DFT results

We ran r2SCAN on monoclinic BaBi2Ga2O7 (C2) and found that its average volume of barium atoms by Bader partitioning is 26.2 Å3, its average volume of bismuth atoms by Bader partitioning is 24.0 Å3, its average volume of gallium atoms by Bader partitioning is 9.2 Å3 and its average volume of oxygen atoms by Bader partitioning is 17.4 Å3.
We ran r2SCAN on orthorhombic Sc2Rh2In (Immm) and found that its average volume of scandium atoms by Bader partitioning is 11.4 Å3, its average volume of rhodium atoms by Bader partitioning is 24.5 Å3 and its average volume of indium atoms by Bader partitioning is 21.3 Å3.
When cubic LaAg4Sn (F-43m) is calculated with r2SCAN, the average volume of lanthanum atoms by Bader partitioning is 22.3 Å3, the average volume of silver atoms by Bader partitioning is 19.8 Å3 and the average volume of tin atoms by Bader partitioning is 27.9 Å3.
We ran r2SCAN on rhombohedral Sr2Zn7 (R-3m) and found that its average volume of strontium atoms by Bader partitioning is 19.2 Å3 and its average volume of zinc atoms by Bader partitioning is 19.6 Å3.
When BiRe3O12 (R3c) is calculated with r2SCAN, the average volume of bismuth atoms by Bader partitioning is 18.0 Å3, the average volume of rhenium atoms by Bader partitioning is 12.0 Å3 and the average volume of oxygen atoms by Bader partitioning is 18.9 Å3.
We ran r2SCAN on orthorhombic Y3Al5 (Cmcm) and found that its average volume of yttrium atoms by Bader partitioning is 17.2 Å3 and its average volume of aluminum atoms by Bader partitioning is 25.0 Å3.
When h-boron nitride is calculated with r2SCAN+rVV10, the average volume of boron atoms by Bader partitioning is 1.8 Å3 and the average volume of nitrogen atoms by Bader partitioning is 15.8 Å3.
We ran r2SCAN+U on CuMg30CrO32 (P4/mmm) and found that its average volume of copper atoms by Bader partitioning is 10.4 Å3, its average volume of magnesium atoms by Bader partitioning is 4.5 Å3, its average volume of chromium atoms by Bader partitioning is 7.7 Å3 and its average volume of oxygen atoms by Bader partitioning is 13.9 Å3.
We ran r2SCAN+rVV10 on monoclinic C3H4N2OS (P21/c) and found that its average volume of carbon atoms by Bader partitioning is 6.8 Å3, its average volume of hydrogen atoms by Bader partitioning is 3.9 Å3, its average volume of oxygen atoms by Bader partitioning is 16.9 Å3, its average volume of nitrogen atoms by Bader partitioning is 16.7 Å3 and its average volume of sulfur atoms by Bader partitioning is 24.2 Å3.
When V4WMn3 (P4/mmm) is calculated with r2SCAN, the average volume of vanadium atoms by Bader partitioning is 11.3 Å3, the average volume of tungsten atoms by Bader partitioning is 18.9 Å3 and the average volume of manganese atoms by Bader partitioning is 14.9 Å3.
We ran r2SCAN on tetragonal LaYScZn (P4mm) and found that its average volume of lanthanum atoms by Bader partitioning is 35.9 Å3, its average volume of yttrium atoms by Bader partitioning is 23.0 Å3, its average volume of scandium atoms by Bader partitioning is 17.7 Å3 and its average volume of zinc atoms by Bader partitioning is 29.9 Å3.
When hexagonal CaPd6Ga4 (P-6m2) is calculated with r2SCAN, the average volume of calcium atoms by Bader partitioning is 13.6 Å3, the average volume of palladium atoms by Bader partitioning is 18.6 Å3 and the average volume of gallium atoms by Bader partitioning is 13.5 Å3.
We ran r2SCAN on Na2LiBe2F7 (P-421m) and found that its average volume of sodium atoms by Bader partitioning is 8.7 Å3, its average volume of lithium atoms by Bader partitioning is 2.8 Å3, its average volume of beryllium atoms by Bader partitioning is 1.3 Å3 and its average volume of fluorine atoms by Bader partitioning is 16.2 Å3.
When Heusler Ni2ZrGa (Fm-3m) is calculated with r2SCAN, the average volume of nickel atoms by Bader partitioning is 14.2 Å3, the average volume of zirconium atoms by Bader partitioning is 12.8 Å3 and the average volume of gallium atoms by Bader partitioning is 14.5 Å3.
When Hf3Zr2Sb2 (C2/m) is calculated with r2SCAN, the average volume of hafnium atoms by Bader partitioning is 20.2 Å3, the average volume of zirconium atoms by Bader partitioning is 18.9 Å3 and the average volume of antimony atoms by Bader partitioning is 30.2 Å3.
When rhombohedral CuInGaO4 (R3m) is calculated with r2SCAN+U, the average volume of copper atoms by Bader partitioning is 9.9 Å3, the average volume of indium atoms by Bader partitioning is 12.0 Å3, the average volume of gallium atoms by Bader partitioning is 8.2 Å3 and the average volume of oxygen atoms by Bader partitioning is 12.7 Å3.
When orthorhombic Ti5VRh6 (Immm) is calculated with r2SCAN, the average volume of titanium atoms by Bader partitioning is 9.4 Å3, the average volume of vanadium atoms by Bader partitioning is 11.3 Å3 and the average volume of rhodium atoms by Bader partitioning is 19.5 Å3.
When orthorhombic TiPt4Al3 (Pmma) is calculated with r2SCAN, the average volume of titanium atoms by Bader partitioning is 9.0 Å3, the average volume of platinum atoms by Bader partitioning is 22.9 Å3 and the average volume of aluminum atoms by Bader partitioning is 5.6 Å3.
We ran r2SCAN on NiSbAs (Pmn21) and found that its average volume of nickel atoms by Bader partitioning is 12.8 Å3, its average volume of antimony atoms by Bader partitioning is 22.6 Å3 and its average volume of arsenic atoms by Bader partitioning is 20.4 Å3.
When triclinic Mo5O12F3 (P1) is calculated with r2SCAN+U, the average volume of molybdenum atoms by Bader partitioning is 9.2 Å3, the average volume of oxygen atoms by Bader partitioning is 15.2 Å3 and the average volume of fluorine atoms by Bader partitioning is 14.6 Å3.
We ran r2SCAN on Sr2Pd3Ga4Ge (P-4m2) and found that its average volume of strontium atoms by Bader partitioning is 18.5 Å3, its average volume of palladium atoms by Bader partitioning is 23.7 Å3, its average volume of gallium atoms by Bader partitioning is 17.8 Å3 and its average volume of germanium atoms by Bader partitioning is 22.3 Å3.
When monoclinic Pd3Pt2Au4 (C2/m) is calculated with r2SCAN, the average volume of palladium atoms by Bader partitioning is 14.9 Å3, the average volume of platinum atoms by Bader partitioning is 16.9 Å3 and the average volume of gold atoms by Bader partitioning is 16.6 Å3.
When trigonal Ra2SrN2 (P-3m1) is calculated with r2SCAN+rVV10, the average volume of radium atoms by Bader partitioning is 37.9 Å3, the average volume of strontium atoms by Bader partitioning is 18.6 Å3 and the average volume of nitrogen atoms by Bader partitioning is 19.9 Å3.
When K2LiMnCl6 (P-3m1) is calculated with r2SCAN+U+rVV10, the average volume of potassium atoms by Bader partitioning is 21.9 Å3, the average volume of lithium atoms by Bader partitioning is 3.4 Å3, the average volume of manganese atoms by Bader partitioning is 9.3 Å3 and the average volume of chlorine atoms by Bader partitioning is 29.9 Å3.